{"compound": "Cs2SiO2S", "space_group": "C2/m", "system": "(110) surface", "method": "r2SCAN+rVV10", "surface energy [J/m²]": 0.32}